crystal; functional; distance to the nearest S atom (at the easiest hop's saddle) [Å]; height above the clean surface's outermost atom (at the easiest hop's saddle) [Å]; Bader charge (at the easiest hop's saddle) [e]; magnitude of its Hirshfeld spin moment (at the easiest hop's saddle) [μB]
isolated Re adatom on a 1T-HfS2 monolayer; r²SCAN+rVV10; 2.31; 0.11; 0.26; 0.69